DFT results

crystal	symmetry	case	theory	remark	result	experiment
Cr3 Fe3 Sn2	P$\bar{6}$m2	-	MACE-MPA-0 (machine-learned potential)	-	single-crystal elastic constant C44 39.64 GPa; VRH Poisson's ratio 0.292; polycrystalline longitudinal sound velocity 4.660 km/s; polycrystalline transverse sound velocity 2.526 km/s; θ$_{D}$ from the mean sound velocity 347.2 K	-
fluorite-type nickel disilicide	-	-	r2SCAN	-	single-crystal elastic constant C44 88.83 GPa	-
O8 Si2 Ta1 Y1	I$\bar{4}$m2	-	MACE-MPA-0 (machine-learned potential)	-	single-crystal elastic constant C44 76.47 GPa; VRH Poisson's ratio 0.307; polycrystalline longitudinal sound velocity 7.494 km/s; polycrystalline transverse sound velocity 3.953 km/s; θ$_{D}$ from the mean sound velocity 584.3 K	-
MnNbBi2	P-3m1	-	PET-OMat-S (machine-learned potential)	-	single-crystal elastic constant C44 62.64 GPa; VRH Poisson's ratio 0.309; polycrystalline longitudinal sound velocity 2.985 km/s; polycrystalline transverse sound velocity 1.568 km/s; θ$_{D}$ from the mean sound velocity 181.2 K	-
Ni2 Pd1 Pt1	I4/mmm	-	EAM (force field)	-	single-crystal elastic constant C44 89.58 GPa; VRH Poisson's ratio 0.372; polycrystalline longitudinal sound velocity 4.485 km/s; polycrystalline transverse sound velocity 2.022 km/s; θ$_{D}$ from the mean sound velocity 290.6 K	-
tantalum monoarsenide	P$\bar{6}$2m	-	PET-MAD-S 1.6 (machine-learned potential)	-	single-crystal elastic constant C44 75.82 GPa; VRH Poisson's ratio 0.382; polycrystalline longitudinal sound velocity 3.973 km/s; polycrystalline transverse sound velocity 1.734 km/s; θ$_{D}$ from the mean sound velocity 214.6 K	-
Al1 C1 Ti1 W1	R3m	-	PET-MAD-S 1.6 (machine-learned potential)	-	single-crystal elastic constant C44 85.25 GPa; VRH Poisson's ratio 0.245; polycrystalline longitudinal sound velocity 5.737 km/s; polycrystalline transverse sound velocity 3.332 km/s; θ$_{D}$ from the mean sound velocity 463.2 K	-
Au1 Hg1 Na1	P$\bar{6}$m2	-	SevenNet-0 (machine-learned potential)	-	single-crystal elastic constant C44 9.04 GPa; VRH Poisson's ratio 0.315; polycrystalline longitudinal sound velocity 2.083 km/s; polycrystalline transverse sound velocity 1.083 km/s; θ$_{D}$ from the mean sound velocity 126.5 K	-
InGa2AlS6	R3	-	MACE-MPA-0 (machine-learned potential)	-	single-crystal elastic constant C44 16.35 GPa; VRH Poisson's ratio 0.375; polycrystalline longitudinal sound velocity 5.260 km/s; polycrystalline transverse sound velocity 2.350 km/s; θ$_{D}$ from the mean sound velocity 293.8 K	-
Al2 O6 Ru1 Sc1	R3	-	SevenNet-0 (machine-learned potential)	-	single-crystal elastic constant C44 73.10 GPa; VRH Poisson's ratio 0.323; polycrystalline longitudinal sound velocity 7.389 km/s; polycrystalline transverse sound velocity 3.780 km/s; θ$_{D}$ from the mean sound velocity 586.8 K	-
In1 Sb1 Se2 Te1	R3m	-	LDA	-	single-crystal elastic constant C44 14.86 GPa; VRH Poisson's ratio 0.301	-
Ga6Sb5As	P3m1	-	MACE-MPA-0 (machine-learned potential)	-	single-crystal elastic constant C44 22.31 GPa	-
Al1 As1 Ca2 Cd2	P$\bar{6}$	-	PET-OMat-S (machine-learned potential)	-	single-crystal elastic constant C44 33.12 GPa	-
HgZnS2	P63mc	-	PET-MAD-S 1.6 (machine-learned potential)	-	single-crystal elastic constant C44 18.37 GPa; VRH Poisson's ratio 0.355; polycrystalline longitudinal sound velocity 3.851 km/s; polycrystalline transverse sound velocity 1.826 km/s; θ$_{D}$ from the mean sound velocity 216.1 K	-
Ge3 Pb1	P$\bar{4}$m2	on the lattice of SnGe3	PBEsol	-	single-crystal elastic constant C44 33.75 GPa; VRH Poisson's ratio 0.317; polycrystalline longitudinal sound velocity 3.824 km/s; polycrystalline transverse sound velocity 1.980 km/s; θ$_{D}$ from the mean sound velocity 223.6 K	-
C2 Nb1 Si1 Ti2	P$\bar{6}$m2	-	PET-OMat-S (machine-learned potential)	-	single-crystal elastic constant C44 148.3 GPa; VRH Poisson's ratio 0.233; polycrystalline longitudinal sound velocity 8.270 km/s; polycrystalline transverse sound velocity 4.877 km/s; θ$_{D}$ from the mean sound velocity 694.0 K	-
Al2 Nb1 Ni1	I$\bar{4}$m2	-	MACE-MPA-0 (machine-learned potential)	-	single-crystal elastic constant C44 48.21 GPa; VRH Poisson's ratio 0.391	-
Hf2TiC3	P-3m1	-	PET-MAD-S 1.6 (machine-learned potential)	-	single-crystal elastic constant C44 185.6 GPa; VRH Poisson's ratio 0.184; polycrystalline longitudinal sound velocity 6.643 km/s; polycrystalline transverse sound velocity 4.133 km/s; θ$_{D}$ from the mean sound velocity 596.5 K	-
Na	Im-3m	-	PBEsol	-	single-crystal elastic constant C44 6.34 GPa; VRH Poisson's ratio 0.340	C44 4.19 GPa (single crystal, 299 K, adiabatic), Poisson's ratio 0.315
C5 Si4 Ta1	P3m1	-	PET-OMat-S (machine-learned potential)	-	single-crystal elastic constant C44 75.41 GPa	-
CuAu-ordered InGaSb$_{2}$	P$\bar{4}$m2	-	PBE	doubtful	single-crystal elastic constant C44 28.78 GPa; VRH Poisson's ratio 0.274; empirical Vickers hardness estimate 3.238 GPa; polycrystalline longitudinal sound velocity 3.586 km/s; polycrystalline transverse sound velocity 2.002 km/s; θ$_{D}$ from the mean sound velocity 206.4 K	-
La1 Mg2 O6 Ta1	R$\bar{3}$	-	MACE-MPA-0+D3(BJ) (machine-learned potential)	-	single-crystal elastic constant C44 70.75 GPa	-
Cu1 Ni1 Ru2	R$\bar{3}$m	-	PET-OMat-S (machine-learned potential)	-	single-crystal elastic constant C44 91.09 GPa; VRH Poisson's ratio 0.295; polycrystalline longitudinal sound velocity 5.814 km/s; polycrystalline transverse sound velocity 3.133 km/s; θ$_{D}$ from the mean sound velocity 445.6 K	-
Ga1 N5 Sc4	R$\bar{3}$m	-	PET-OMAD-S (machine-learned potential)	-	single-crystal elastic constant C44 98.43 GPa; VRH Poisson's ratio 0.243; polycrystalline longitudinal sound velocity 8.469 km/s; polycrystalline transverse sound velocity 4.936 km/s; θ$_{D}$ from the mean sound velocity 737.9 K	-
Hg3 Se2 Te1	P6$_{3}$mc	-	Stillinger-Weber (force field)	-	single-crystal elastic constant C44 15.29 GPa; VRH Poisson's ratio 0.344; polycrystalline longitudinal sound velocity 2.909 km/s; polycrystalline transverse sound velocity 1.418 km/s; θ$_{D}$ from the mean sound velocity 152.8 K	-
Ga1 Li1 Mg2	Fm$\bar{3}$m	-	vdW-DF-C09	-	single-crystal elastic constant C44 40.11 GPa; VRH Poisson's ratio 0.255; polycrystalline longitudinal sound velocity 5.088 km/s; polycrystalline transverse sound velocity 2.920 km/s; θ$_{D}$ from the mean sound velocity 365.8 K	-
As1 In4 P2 Sb1	R3m	-	MACE-MPA-0 (machine-learned potential)	-	single-crystal elastic constant C44 17.56 GPa; VRH Poisson's ratio 0.330; empirical Vickers hardness estimate 3.097 GPa; polycrystalline longitudinal sound velocity 4.002 km/s; polycrystalline transverse sound velocity 2.018 km/s; θ$_{D}$ from the mean sound velocity 217.8 K	-
Al2 Co1 Rh1	P4/mmm	-	SevenNet-0 (machine-learned potential)	-	single-crystal elastic constant C44 74.88 GPa; VRH Poisson's ratio 0.372; polycrystalline longitudinal sound velocity 6.035 km/s; polycrystalline transverse sound velocity 2.724 km/s; θ$_{D}$ from the mean sound velocity 392.3 K	-
C3 Si2 Zr1	P6$_{3}$mc	-	PET-MAD-S 1.6 (machine-learned potential)	-	single-crystal elastic constant C44 15.07 GPa; VRH Poisson's ratio 0.348	-
Sc2InAlO6	P-6m2	-	MACE-MPA-0 (machine-learned potential)	-	single-crystal elastic constant C44 82.87 GPa; VRH Poisson's ratio 0.329; polycrystalline longitudinal sound velocity 7.418 km/s; polycrystalline transverse sound velocity 3.749 km/s; θ$_{D}$ from the mean sound velocity 545.6 K	-
Ga3 In1 N4	P3m1	-	PET-OMat-S (machine-learned potential)	-	single-crystal elastic constant C44 73.06 GPa; VRH Poisson's ratio 0.254; empirical Vickers hardness estimate 13.03 GPa; polycrystalline longitudinal sound velocity 6.521 km/s; polycrystalline transverse sound velocity 3.743 km/s; θ$_{D}$ from the mean sound velocity 529.0 K	-
Cd1 Se1 Sn2 Te2	P3m1	on the lattice of Sn2GeSeTe2	PBEsol	-	single-crystal elastic constant C44 25.53 GPa; VRH Poisson's ratio 0.328; polycrystalline longitudinal sound velocity 3.482 km/s; polycrystalline transverse sound velocity 1.760 km/s; θ$_{D}$ from the mean sound velocity 193.7 K	-